At the HISS level, a vacancy–C defect pair (VN–CSi) in β-Si3N4 (N site, CN = 3 (Si), d_avg = 1.73 Å, M = 1 μB (q = +2), 0 μB (q = +1)) (remark: one charge is never the lowest (negative U)) shows a generalized coordinate change ΔQ, charge states +2/+1 of 2.89 amu^½ Å and a ΔR_max between charge states +2 and +1 of 0.36 Å.